hydroxylated α-Al2O3(0001), with 15.3 bridging OH per nm², reaction O-H* + O-Al(NMe2)2* → (O)2Al(NMe2)* + HNMe2 (later ligand exchange; following O-H* + Al(NMe2)3 → O-Al(NMe2)2* + HNMe2; the grafted Al is bonded to one O and one OH of the surface), 1.37 nm² cell by RPBE//r²SCAN+rVV10 (remark: not checked against measurements) → reaction energy to the separated products -0.53 eV, ΔE (reaction, separated products, best site found) -1.15 eV, ΔE_rxn to the adsorbed products, prior to product desorption -0.17 eV, E_des of the gas-phase product -0.36 eV
Mo(OH)Cl4* + H* → MoCl4* + H2O* on Mo/Si-terminated tetragonal MoSi2(110) by RPBE//rev-vdW-DF2 (remark: this method puts whole depositions too far uphill) → Δ_rE for separately adsorbed species -0.09 eV
decomposition of adsorbed AlI to Al and I adatoms over aluminum-terminated Ni2Al3(10-11) by rev-vdW-DF2 (remark: this method puts whole depositions too far uphill) → Δ_rE for separately adsorbed species -0.48 eV
reaction Al(CH3)* → Al* + CH3* on Al-terminated D023-ZrAl3(110) by r²SCAN+rVV10//rev-vdW-DF2 (remark: this method puts whole depositions too far uphill) → Δ_rE for separately adsorbed species 0.23 eV